{"compound": "monoclinic ZrO2(-111) hydroxylated to 4.5 bridged OH groups/nm²", "system": "surface Zr atom (bonded to 8 O; 1.9 Å below the adsorbate-free surface's top heavy atom) beside intact adsorbed Si(nPr)(OMe)3, adsorbed at a surface density of 0.75 × 10¹⁴ per cm²", "method": "r²SCAN ΔSCF on r²SCAN+rVV10 geometries", "remark": "its lab check passed, but had no case like this; a bond of the surface opens; less sure for a transition metal in a compound", "ΔBE(Zr 3d5/2) vs. the substrate peak [eV]": 0.21, "Zr 3d5/2 core-level shift excluding final-state screening, relative to the same line of the substrate [eV]": 0.17, "relaxation contribution to the Zr 3d5/2 chemical shift with respect to the substrate peak [eV]": 0.04}
{"compound": "clean (001)-oriented monoclinic HfO2 surface", "system": "Si atom (bonded to 3 H and N; one of 2 alike) of intact adsorbed trisilylamine, adsorbed at a surface density of 0.95 × 10¹⁴ per cm²", "method": "HSE06 ΔSCF on r²SCAN+rVV10 geometries", "remark": "its lab check passed, but had no case like this; the surface is metastable, as it has a lower form; at best metastable, as a reacted form is lower; a bond of the surface opens", "Si 2p3/2 binding energy (referenced to the vacuum level of the adsorbate-free surface, calibrated to one measured line) [eV]": 106.63}
{"compound": "amorphous 1:1:2 indium-gallium-zinc oxide", "system": "O atom (neighbours Ga at 1.89 Å (which has 4 O), Zn at 1.92 Å (4 O), In at 2.08 Å (5 O)), quenched, defect-free, sample ID 5, 1 eV broadening applied, energy calibrant: measured ZnO peak", "method": "r²SCAN with a full core hole", "remark": "not checked against measurements; a learned potential made the glass", "oxygen K-edge photoabsorption cross section at peak 1 of 2 [Mb]": 0.94, "oxygen K-edge photoabsorption cross section at peak 2 of 2 [Mb]": 1.16}
{"compound": "a-CaMgSi2O6", "system": "one H2O molecule", "method": "PBE0-D3(BJ) on r²SCAN+rVV10 geometries", "remark": "not checked against measurements; a learned potential made the glass; for the intact gas, which may also react with the glass; in some cells the gas reacts beyond the saddle, or a lower path may be missing, or one of the path's saddles is unconfirmed, so the barrier may be too low", "gas permeation barrier, taken as the maximum insertion energy along the easiest path through the glass with respect to the free gas (median of 5 supercells) [eV]": 0.38, "activation energy for diffusion, from the most stable site to the top of the easiest path through the glass (median of 5 cells) [eV]": 1.71}
{"compound": "Pca2₁ Hf0.5Zr0.5O2 with Y on 3.12% and P on 3.12% of the cation sites", "system": "zero stress, single Hf15Zr15YPO64 SQS cell, homogeneous polarization switching with polar and spacer layers interchanged", "method": "PBEsol", "remark": "not checked against measurements", "E_reversed − E_initial (dopants fixed in place) [meV per formula unit]": 26.5, "spontaneous polarisation along c, taken as half the switched charge [μC/cm2]": 48.7}
{"compound": "solid Fe(C9H12Br)2 (C9H12Br has SMILES CC(C)(C)[c-]1ccc(Br)c1)", "system": "molecular crystal, space group P21/c, Z = 4 in the primitive cell", "method": "r²SCAN+rVV10//rev-vdW-DF2", "remark": "the same calculation in rev-vdW-DF2 missed its lab check on differences between like compounds", "static sublimation energy without vibrational contributions [kJ/mol]": 125.0, "estimated sublimation enthalpy ΔH_sub at 298 K (static ΔE_sub − 2RT) [kJ/mol]": 120.0}
{"compound": "(111)-oriented BaTiO3/BaZrO3 perovskite superlattice", "system": "2 and 2 cation planes in turn, stress-free, space group Cm", "method": "r²SCAN+rVV10", "remark": "not checked against measurements", "relative contribution of O orbitals to the VB edge": 0.99, "proportion of the conduction band edge derived from titanium states": 0.80, "proportion of the conduction band edge derived from zirconium states": 0.14}
{"compound": "thermal ALD of NiAl on Al/Ni-terminated NiAl(110) from Ni(dmap)2, then AlI3, then H2", "system": "doses: 10 Pa for 2 s then 100 Pa for 10 s then 100 Pa for 10 s, with 5 s purges, dmap: 1-dimethylamino-2-propoxide", "method": "a mean-field microkinetic model on rev-vdW-DF2 (worse than guessing on published processes)", "remark": "this model missed its lab check; growth from the precursor alone may be false; the model has no sink for the precursor's carbon, so any that stays limits growth; saturation is unsure, as dense layers rebuild the surface; by-products leave only because the model's crowding weakens their binding; unlimited, CVD-like growth from an endless supply of gas, off the film's composition, with solid Al2O3 favoured; not yet steady", "net GPC (Al, 200 °C) [atoms/nm²]": 0.049, "net GPC (Ni, 200 °C) [atoms/nm²]": 3.1}
{"compound": "amorphous SiO2 surface carrying 4.1 × 10¹⁴ OH/cm²", "system": "band of the bend of OH bonded to Si (mixed with the motion of the slab's own bonds; the 3rd highest in wavenumber of 3 such; one mode per cell) at the reacting site before the step O-H* + O-MoOCl3* → (O)2MoOCl2* + HCl (earlier: MoOCl4 binds at O-H and loses Cl as HCl), lateral cell size 1.5 nm²", "method": "rev-vdW-DF2", "remark": "such values missed their lab check in r2SCAN+rVV10; one small patch, and a learned potential made the glass", "band position (harmonic approximation) [cm-1]": 825}
{"compound": "amorphous indium zinc oxide with an atomic In:Zn ratio of 1:2", "system": "O atom (bonded to 2 In and 2 Zn; 3.46 Å from the defect) at interstitial H (charge -1; as a hydroxyl; nearest metals In at 2.4 Å, Zn at 2.5 Å, Zn at 2.5 Å, In at 2.6 Å and Zn at 3.4 Å)", "method": "LAK on r²SCAN geometries", "remark": "such values missed their lab check; a learned potential made the glass; it may ionize in a larger cell; metals trap two of the electrons, and in HSE06 such forms are almost never as stable as charge +1", "C_Q(¹⁷O) [MHz]": 1.13}
{"compound": "Pbcn Hf0.5Zr0.5O2 (100) slab in vacuum (6 cation layers)", "system": "1 O replaced (2 F for each) per 30 Å² surface cell per side, layer-by-layer Hf/Zr ordering, indices of the 4.9 × 5.7 × 5.2 Å bulk cell", "method": "PBEsol on r²SCAN+rVV10 geometries", "remark": "not checked against measurements; the bare film is only metastable", "substitution energy per O replaced with 2 F, relative to the clean slab, with HF as reactant and H2O as by-product (negative if exothermic) [eV]": -2.637}
{"compound": "bare TiN(100) surface", "system": "one impact of a neutral 5 eV F atom, along the surface normal, targeted 0.1 Å off the highest Ti atom, path 0.10 Å from Ti (0.2 Å deep) and 0.10 Å from N (2.2 Å deep), 0 K slab, depth zero at the host's highest atom, positive downward", "method": "r²SCAN molecular dynamics", "remark": "the total energy wasn't well conserved; one trajectory, not a mean", "E_kin,proj(t = 1 fs) [eV]": 7.94, "E_kin,proj(t = 7.9 fs) [eV]": 8.97, "E_kin,proj(t = 14.3 fs) [eV]": 9.60, "E_kin,proj(t = 20.6 fs) [eV]": 0.39, "E_kin,proj(t = 25.7 fs) [eV]": 3.74, "E_kin,proj(t = 35.4 fs) [eV]": 3.96}